According to HSE, C₁₄H₆N₆Se (P1) has a calculated smallest valence-to-conduction band separation at the same k-point of 1.32 eV. At the HSE level, Ag₂OF₂ (I4̄m2) shows a calculated bandgap energy of 1.49 eV. According to PBEsol+DMFT at 600 K with a fixed double counting, YMn2GeC (Cmcm) (double counting: fixed, bands: pbesol, kelvin: 600) has a relative DMFT spectral weight of the magnetic ions at the poorer gap edge (taken as 0 for no gap or a gap set by a wide band) of 0.00 %. At the r²SCAN level, HfFeSi₃ (Cmmm) shows a ρ of 7.54 g/cm^3, a decomposition energy (negative if stable) of 161 meV atom⁻¹, an E_coh per atom of 5.36 eV per atom and a DOS at the Fermi level of 0.35 per eV per atom. At the derived from the RPA on the volume (on r2SCAN's orbitals) level, Li₂MgHfO₄ (I4̄m2) shows a density (RPA) of 5.97 g/cm^3. At the r²SCAN level, Mn3RuSi (R3m) shows a ΔH_f of -0.29 eV per atom. At the r²SCAN level, HfRu₅Cu₂ (Pbcm) shows a ρ of 12.06 g/cm^3, a decomposition energy (negative if stable) of 94 meV atom⁻¹, an E_coh per atom of 5.83 eV per atom and a DOS at the Fermi level of 0.58 per eV per atom. According to r²SCAN, K3BaNb2Mo2O12 (Fdd2) has a V/N of 12.7 Å3/atom. According to r²SCAN, Mn2RuSn (Pmmn) has a net magnetization of 0.00 Bohr magnetons per atom. According to r2SCAN+U+rVV10, LaFeSnO₅ (P2₁2₁2₁) has a net magnetization of 0.00 Bohr magnetons per atom. At the G0W0@r2SCAN level, K₂Se₂O₇ (C2/c) (start: r²SCAN) shows a minimum over k of E_c(k) − E_v(k) in r2SCAN-based G0W0 of 7.34 eV and a G₀W₀/r²SCAN gap difference E_g(direct) − E_g(fundamental) of 0.08 eV. At the r2SCAN+rVV10 level, PdOsS₃ (P6₃/mmc) shows a calculated bandgap energy of 0.00 eV. According to r²SCAN, AlBN₂ (Cmc2₁) has a calculated smallest valence-to-conduction band separation at the same k-point of 4.04 eV. At the r2SCAN+U level, K₅Fe₇O₁₃ (F23) shows a calculated bandgap energy of 2.67 eV. According to r2SCAN+U+rVV10, FeWCl₆ (Cm) has a ΔH_f of -1.03 eV per atom. According to diffusion Monte Carlo on cohesion (with LDA's fixed nodes), B2N2Se (P2) has a DMC atomization energy per atom of 5.97 eV per atom. At the r²SCAN level, AuGe₂O₃(BO₃) (C2/c) shows a ΔH_f of -1.66 eV per atom. According to r2SCAN+U, Sr₃VO₅ (C2/m) has a maximum magnetic moment on an individual atom of 0.76 μB, a saturation magnetization of 0.00 T and a min(E_non-FM) − E_FM of -13 meV per magnetic atom. According to r2SCAN+rVV10, ordered NiSe₀.₅S₀.₅ (R3̄m) has a maximum magnetic moment on an individual atom of 1.18 μB, a saturation magnetization of 0.00 T, a magnitude of the spin polarisation of the Fermi-level density of states of 0.00 % and a min(E_non-FM) − E_FM of -205 meV per magnetic atom. According to r2SCAN+U, AgMo₃O₆(PO₄)₂ (P2₁/m) has a compression modulus of 65 GPa. According to r2SCAN+rVV10, SnMo₂O₇ (P2/c) has a net magnetization of 0.00 Bohr magnetons per atom. According to r2SCAN+rVV10, Ni₂Sb₂Se₅ (P3m1) has a ρ of 6.35 g/cm^3, a decomposition energy (negative if stable) of 59 meV atom⁻¹, an E_coh per atom of 3.49 eV per atom and a DOS at the Fermi level of 0.05 per eV per atom. According to r²SCAN, Sc₂MgFeRh₂ (P3̄m1) has a net magnetization of 0.00 Bohr magnetons per atom. At the r2SCAN+U level, CoFeIn₂O₆ (P3m1) shows a ΔH_f of -1.64 eV per atom.